First-principles data

| Compound | Space group | Theory | Volume [Å³ per atom] |
|---|---|---|---|
| SrCdOTe | P63mc | SevenNet-l3i5 (machine-learned potential) | 26.6 |